Calculated properties

Compound, Space group, System, Functional, ΔE_sub [eV]
GeSi2Sn, No. 25, "Si-site Al (next to 4 Sn), 1 of 12 replaced", PET-OMat-S (machine-learned potential), 0.30